DFT results

Calculations on triclinic AcTcO4F2 [No. 1] with r²SCAN yield a formation enthalpy of -2.76 eV per atom.